Computed values

Within MACE-MPA-0 (machine-learned potential), BiSnAu10 [C2] is found to have a softest optical mode frequency at q = 0 (negative if unstable) of 14.61 cm^-1.

NbGaC2 [P63mc] ((11-20) biaxial strain, ε = -1.5%) was studied in MACE-MPA-0 (machine-learned potential) (remark: doubtful: it relaxed to a cell whose proportions differ from the given one's by over 8%), where its softest optical mode frequency at q = 0 (negative if unstable) equals 73.59 cm^-1.

A freestanding sheet of PbO (lead(II) oxide) (constrained to the SnO lattice) was studied in DFT-PBEsol (remark: doubtful: it relaxed to a cell whose proportions differ from the given one's by over 8%), where its softest optical mode frequency at q = 0 (negative if unstable) equals 62.55 cm^-1.

TiSi (titanium monosilicide) [Cmmm] was studied in PET-MAD-S 1.6 (machine-learned potential), where its softest optical mode frequency at q = 0 (negative if unstable) equals 157.3 cm^-1.

Mo3Ti3C4Si2 [P-3m1] was studied in SevenNet-l3i5 (machine-learned potential), where its softest optical mode frequency at q = 0 (negative if unstable) equals 52.95 cm^-1.

Measurements on unstrained CaCl2 (phase not stated) find a refractive index of 1.52 (orthorhombic). Within DFT-PBEsol, CaCl2 [Fm-3m] (+1% biaxial strain in the (001) plane) is found to have a softest optical mode frequency at q = 0 (negative if unstable) of 151.1 cm^-1, an average electronic part of the relative permittivity of 3.197, a static refractive index n(0) averaged over directions of 1.788 and a Δn (n_e − n_o) of -0.002.

Al3Ga2YN6 [P3m1] was studied in DFT-r2SCAN, where its softest optical mode frequency at q = 0 (negative if unstable) equals 36.05 cm^-1, its average electronic part of the relative permittivity equals 5.273, its static refractive index n(0) averaged over directions equals 2.296 and its Δn (n_e − n_o) equals -0.063.

Within PET-MAD-S 1.6 (machine-learned potential), Na2Au4CdS4 [Ibam] is found to have a softest optical mode frequency at q = 0 (negative if unstable) of 29.24 cm^-1.

Ga2S2Te [I41md] ((001) biaxial strain, ε = +3.6%) was studied in DFT-PBEsol, where its softest optical mode frequency at q = 0 (negative if unstable) equals 40.97 cm^-1, its average electronic part of the relative permittivity equals 6.577, its static refractive index n(0) averaged over directions equals 2.564 and its Δn (n_e − n_o) equals -0.136.

Within DFT-PBEsol, RbN2 [I4/mmm] ((100) biaxial strain, ε = +0.75%) is found to have a softest optical mode frequency at q = 0 (negative if unstable) of 165.4 cm^-1.

Within DFT-r2SCAN, Na3As (sodium arsenide) [Fm-3m] is found to have a softest optical mode frequency at q = 0 (negative if unstable) of 93.90 cm^-1.

Within PET-OMat-S (machine-learned potential), SnFe4Ti2C [R-3m] is found to have a softest optical mode frequency at q = 0 (negative if unstable) of -285.6 cm^-1.

ScMg4Ca [P-6m2] was studied in MACE-MPA-0 (machine-learned potential), where its softest optical mode frequency at q = 0 (negative if unstable) equals 81.14 cm^-1.

HfTiPb2O6 [P4/mmm] was studied in MACE-MPA-0 (machine-learned potential), where its softest optical mode frequency at q = 0 (negative if unstable) equals -200.5 cm^-1.

Au4OS [P-43m] was studied in DFT-PBEsol, where its softest optical mode frequency at q = 0 (negative if unstable) equals 33.98 cm^-1.

VMoCo2As4 [P-6m2] was studied in PET-OMat-S (machine-learned potential), where its softest optical mode frequency at q = 0 (negative if unstable) equals 92.22 cm^-1.